Calculated properties

GGA-PBEsol predicts that the (010) face of SrRuSi₂ (P2₁/m) (8.1 Å film) has a density of states within about 0.2 eV of the Fermi level of 0.636 states/eV per atom.
HSE gives the (001) face of Y₄Ga₂N (I4/mmm) (22.3 Å film) a work function of 2.8 eV.
r2SCAN+rVV10 gives SrCaNb₂O₆ (I4̄2m) a density of states within about 0.2 eV of the Fermi level of 0.285 states/eV per atom.
HSE predicts that Ta₃NbTi₂C₆ (P3m1) has a density of states within about 0.4 eV of the Fermi level of 0.270 states/eV per atom.
r²SCAN gives a vanadium-on-Zr substitution in AlB2-type zirconium boride (P6/mmm) (1 in 8) a substitution energy of 1.8 eV.
r²SCAN predicts that NbNiSi (Pnma) has a formation energy of -0.8 eV/atom.
GGA-PBEsol gives a Mo-on-Mn substitution in L21 MnFe₂Si (1 in 8) a lattice constant a of 5.546 Å, a mean distance from the doped site to its 8 nearest neighbours of 2.421 Å and a change in volume per atom of 1.411 %.
HSE gives a neutral missing Mg atom (site 3 of 3) in Mg₅CuZn₄ (P4/mmm) (40-atom cell) a density of states within about 0.4 eV of the Fermi level of 0.270 states/eV per atom.
PET-MAD-S 1.6 (machine-learned potential) predicts that a neutral missing Sn atom in ZrSnS₃Se (Imm2) (24-atom cell, from the pure elements) has a formation energy of 3.5 eV.
HSE predicts that Ga substituting for Al in La3Al2 (P4/mbm) (25% Ga) has a density of states within about 0.4 eV of the Fermi level of 0.877 states/eV per atom.
HSE predicts that the (101̄0) face of Li₂TlAsI₆ (R3̄) (8.3 Å film) has a calculated band gap of 2.2 eV.
PBEsol+U predicts that the (010) face of NbVO₅ (P2₁/m) (7.4 Å film) (remark: doubtful: it includes the strain energy of another functional's geometry) has a surface energy of 0.7 J/m2.
GGA-PBEsol gives a neutral missing N atom (site 1 of 5) in InGa₅N₅Sb (P3m1) (36-atom cell) a density of states within about 0.4 eV of the Fermi level of 0.097 states/eV per atom.
GGA-PBEsol gives an In-on-Si substitution in Mg₂SiO₄ (dimagnesium silicate) (Fddd) (1 in 4) a net spin moment of the cell of 1 μB and a largest spin moment on one atom of 0.124 μB.
GGA-PBEsol predicts that a Ta-on-Ti substitution in ZrTiMoCu (F4̄3m) (1 in 8) has a substitution energy of 0.3 eV.
r²SCAN gives the (101̄0) face of Zr₃PdAu₂Zn₃ (P6̄2m) (19.3 Å film) a density of states within about 0.2 eV of the Fermi level of 0.727 states/eV per atom.
GGA-PBEsol gives a neutral Ca vacancy (next to 3 Ca, 12 Ni and 1 Y) in Ca3YNi8 (Cm) (36-atom cell, from the pure elements) a formation energy of 1.1 eV.
rVV10 gives the (100) surface of NpPd2Si2 (I4/mmm) (6.0 Å film) (remark: not the ground state; doubtful: it includes the strain energy of another functional's geometry) a surface energy of 1.7 J/m2.
HSE gives Sn substituting for Ga (site 5 of 7) in Ga7AlSb8 (Cm) (1 in 21) (remark: doubtful: it includes the strain energy of another functional's geometry) a substitution energy of 1.3 eV.
r2SCAN+rVV10 predicts that a Pt-on-Zn substitution in wurtzite zinc monosulfide (1 in 18) (remark: doubtful: it includes the strain energy of another functional's geometry) has a substitution energy of 3.3 eV.
GGA-PBEsol predicts that WCr₅ (P1̄) has a volume of 12 Å³/atom.
r²SCAN predicts that Pt substituting for Ni in Ni2AgSn4 (R-3m) (1 in 8) has a density of states within about 0.4 eV of the Fermi level of 0.348 states/eV per atom.
LDA predicts that Ag₂RhBr₆ (P3̄1m) has a density of states within about 0.2 eV of the Fermi level of 0.931 states/eV per atom.
r2SCAN+SOC gives Y₅Pd₄In (P4/mmm) a density of states within about 0.4 eV of the Fermi level of 0.596 states/eV per atom.